| formula | symmetry | method | remark | result |
|---|---|---|---|---|
| orthorhombic Ca3Al2Ge2 | Immm, no. 71 | HSE06+SOC | - | undoped Seebeck coefficient (b, 300 K) 4 μV/K; undoped Seebeck coefficient (b, 600 K) 8 μV/K |
| orthorhombic zirconium diiodide | Pmn21, no. 31 | HSE06+SOC | - | undoped Seebeck coefficient (a, 300 K) -687 μV/K; undoped Seebeck coefficient (b, 300 K) 549 μV/K |
| orthorhombic CaRh2O4 | Pnma, no. 62 | r2SCAN+SOC | The undoped crystal's own electrons and holes change the coefficient by 10 μV/K or more up to 10¹⁹ per cm³ at 900 K, and the second set's often at heavier doping and lower temperature too. Those values, of which some even have their sign reversed, hang on the gap, and on giving electrons and holes the same relaxation time. r2SCAN usually makes a gap too narrow. HSE06 gives these bands a gap of 2.76 eV; The holes are so heavy that they may hop rather than move in bands, which the calculation assumes | undoped Seebeck coefficient (600 K) -884 μV/K |
| YWC2 | Pnma | HSE06+SOC | - | undoped Seebeck coefficient (300 K) 0 μV/K; undoped Seebeck coefficient (600 K) 1 μV/K; undoped Seebeck coefficient (900 K) 0 μV/K |
| tetragonal AgIn5Se8 | P-42m, no. 111 | HSE06+SOC | - | undoped Seebeck coefficient (a, 600 K) -632 μV/K; undoped Seebeck coefficient (c, 600 K) -961 μV/K |
| orthorhombic BaTeS3 | Pnma, no. 62 | r2SCAN+SOC | - | undoped Seebeck coefficient (900 K) -42 μV/K |
| tetragonal ZnGaAlTe4 | I-4, no. 82 | r2SCAN+SOC | - | undoped Seebeck coefficient (600 K) -104 μV/K |
| orthorhombic CaSn4Te5 | Immm, no. 71 | r2SCAN+SOC | The undoped crystal's own electrons and holes change the coefficient by 10 μV/K or more up to 10¹⁸ per cm³ at 600 K and up to 10¹⁹ at 900 K, and the second set's often at heavier doping and lower temperature too. Those values hang on the gap, and on giving electrons and holes the same relaxation time. r2SCAN usually makes a gap too narrow. HSE06 gives these bands a gap of 0.40 eV | undoped Seebeck coefficient (900 K) 44 μV/K |
| Ag2GeO3 | P212121 | HSE06+SOC | - | undoped Seebeck coefficient (a, 600 K) -694 μV/K; undoped Seebeck coefficient (b, 600 K) -804 μV/K; undoped Seebeck coefficient (c, 600 K) -942 μV/K |
| rhombohedral HgCdTeS | R3m, no. 160 | HSE06+SOC | - | undoped Seebeck coefficient (a, 300 K) 4 μV/K; undoped Seebeck coefficient (a, 600 K) 12 μV/K; undoped Seebeck coefficient (c, 300 K) -141 μV/K |
| orthorhombic AgPtAsS2 | Cmc21, no. 36 | HSE06+SOC | - | undoped Seebeck coefficient (c, 300 K) -784 μV/K |
| monoclinic PdSiSe3 | C2/m, no. 12 | r2SCAN+SOC | The undoped crystal's own electrons and holes change the coefficient by 10 μV/K or more up to 10¹⁸ per cm³ at 900 K, and the second set's often at heavier doping and lower temperature too. Those values hang on the gap, and on giving electrons and holes the same relaxation time. r2SCAN usually makes a gap too narrow | undoped Seebeck coefficient (third, 600 K) 114 μV/K; undoped Seebeck coefficient (third, 900 K) 129 μV/K |
| monoclinic BiSb3Te6 | Cm, no. 8 | HSE06+SOC | - | undoped Seebeck coefficient (best conducting, 300 K) 9 μV/K; undoped Seebeck coefficient (best conducting, 900 K) 9 μV/K; undoped Seebeck coefficient (second, 300 K) -11 μV/K |
| TaPtS5 | Cmcm | r2SCAN+SOC | The undoped crystal's own electrons and holes change the coefficient by 10 μV/K or more up to 10²⁰ per cm³ at 300 K, up to 10²¹ at 600 K and up to 10²¹ at 900 K, and the second set's often at heavier doping and lower temperature too. Those values hang on the overlap, and on giving electrons and holes the same relaxation time. r2SCAN can close a real gap. HSE06 gives these bands no gap | undoped Seebeck coefficient (c, 300 K) 8 μV/K; undoped Seebeck coefficient (c, 600 K) 10 μV/K; undoped Seebeck coefficient (c, 900 K) 6 μV/K |
| hexagonal potassium arsenide | P63/mmc, no. 194 | r2SCAN+SOC | The undoped crystal's own electrons and holes change the coefficient by 10 μV/K or more up to 10¹⁹ per cm³ at 600 K and up to 10²⁰ at 900 K, and the second set's often at heavier doping and lower temperature too. Those values, of which some even have their sign reversed, hang on the gap, and on giving electrons and holes the same relaxation time. r2SCAN usually makes a gap too narrow. HSE06 gives these bands a gap of 0.71 eV; The holes are so heavy that they may hop rather than move in bands, which the calculation assumes | undoped Seebeck coefficient (300 K) -751 μV/K |
| tetragonal Ba5Sb3F | I4/mcm, no. 140 | r2SCAN+SOC | The undoped crystal's own electrons and holes change the coefficient by 10 μV/K or more up to 10¹⁸ per cm³ at 900 K, and the second set's often at heavier doping and lower temperature too. Those values hang on the gap, and on giving electrons and holes the same relaxation time. r2SCAN usually makes a gap too narrow. HSE06 gives these bands a gap of 0.95 eV | undoped Seebeck coefficient (a, 900 K) 17 μV/K |
| rhombohedral B6C | R-3m, no. 166 | HSE06+SOC | - | undoped Seebeck coefficient (300 K) -25 μV/K; undoped Seebeck coefficient (600 K) 1 μV/K; undoped Seebeck coefficient (900 K) -1 μV/K |
| rhombohedral ScSb3Te6 | R-3m, no. 166 | r2SCAN+SOC | The undoped crystal's own electrons and holes change the coefficient by 10 μV/K or more up to 10¹⁸ per cm³ at 600 K and up to 10¹⁹ at 900 K, and the second set's often at heavier doping and lower temperature too. Those values, of which some even have their sign reversed, hang on the gap, and on giving electrons and holes the same relaxation time. r2SCAN usually makes a gap too narrow. HSE06 gives these bands a gap of 0.87 eV | undoped Seebeck coefficient (300 K) 8 μV/K; undoped Seebeck coefficient (900 K) -47 μV/K |
| monoclinic Y4TiO4Se4 | C2/m, no. 12 | r2SCAN+SOC | The undoped crystal's own electrons and holes change the coefficient by 10 μV/K or more up to 10¹⁸ per cm³ at 600 K and up to 10²⁰ at 900 K, and the second set's often at heavier doping and lower temperature too. Those values, of which some even have their sign reversed, hang on the gap, and on giving electrons and holes the same relaxation time. r2SCAN usually makes a gap too narrow. HSE06 gives these bands a gap of 1.18 eV | undoped Seebeck coefficient (best conducting, 300 K) -237 μV/K; undoped Seebeck coefficient (second, 300 K) 383 μV/K |
| orthorhombic Ba2BiInSe5 | Cmc21, no. 36 | r2SCAN+SOC | - | undoped Seebeck coefficient (600 K) -313 μV/K |
| trigonal Bi4GeTe6S | P-3m1, no. 164 | HSE06+SOC | - | undoped Seebeck coefficient (a, 300 K) -44 μV/K; undoped Seebeck coefficient (a, 900 K) -52 μV/K; undoped Seebeck coefficient (c, 300 K) -64 μV/K; undoped Seebeck coefficient (c, 600 K) 222 μV/K; undoped Seebeck coefficient (c, 900 K) 216 μV/K |
| orthorhombic Ba2InGaS5 | Cmc21, no. 36 | r2SCAN+SOC | - | undoped Seebeck coefficient (a, 900 K) -947 μV/K; undoped Seebeck coefficient (b, 900 K) 778 μV/K; undoped Seebeck coefficient (c, 900 K) -554 μV/K |
| tetragonal BaScSe2F | P4/mmm, no. 123 | HSE06+SOC | - | undoped Seebeck coefficient (c, 900 K) 155 μV/K |
| low-temperature monoclinic barium bismuthate | P21/c, no. 14 | HSE06+SOC | - | undoped Seebeck coefficient (300 K) -354 μV/K |
| tetragonal Ba2Ca2BiSbO | I4mm, no. 107 | HSE06+SOC | - | undoped Seebeck coefficient (300 K) -5 μV/K |
| tetragonal HfGeTe | P4/nmm, no. 129 | HSE06+SOC | - | undoped Seebeck coefficient (300 K) -2 μV/K; undoped Seebeck coefficient (600 K) -4 μV/K; undoped Seebeck coefficient (900 K) -1 μV/K |
| cubic HfRh3B | Pm-3m, no. 221 | HSE06+SOC | - | undoped Seebeck coefficient (300 K) -15 μV/K; undoped Seebeck coefficient (600 K) -26 μV/K; undoped Seebeck coefficient (900 K) -34 μV/K |
| monoclinic Ca3Ge2As4 | P21/c, no. 14 | HSE | - | undoped Seebeck coefficient (600 K) -106 μV/K |
| skippenite (Bi2TeSe2) | R-3m | HSE06+SOC | - | undoped Seebeck coefficient (c, 300 K) 33 μV/K |
| 2H-LiNbS2 | - | r2SCAN+SOC | The undoped crystal's own electrons and holes change the coefficient by 10 μV/K or more up to 10¹⁸ per cm³ at 900 K, and the second set's often at heavier doping and lower temperature too. Those values hang on the gap, and on giving electrons and holes the same relaxation time. r2SCAN usually makes a gap too narrow. HSE06 gives these bands a gap of 1.14 eV | undoped Seebeck coefficient (c, 600 K) -167 μV/K |
| Bi3SbTe6 | R-3m | r2SCAN+SOC | The undoped crystal's own electrons and holes change the coefficient by 10 μV/K or more up to 10¹⁹ per cm³ at 300 K, up to 10²⁰ at 600 K and up to 10²⁰ at 900 K, and the second set's often at heavier doping and lower temperature too. Those values hang on the gap, and on giving electrons and holes the same relaxation time. r2SCAN usually makes a gap too narrow. HSE06 gives these bands a gap of 0.12 eV | undoped Seebeck coefficient (a, 900 K) -9 μV/K |
| orthorhombic HgCd2O3 | Imm2, no. 44 | HSE06+SOC | - | undoped Seebeck coefficient (c, 300 K) -404 μV/K; undoped Seebeck coefficient (c, 600 K) -193 μV/K; undoped Seebeck coefficient (c, 900 K) -135 μV/K |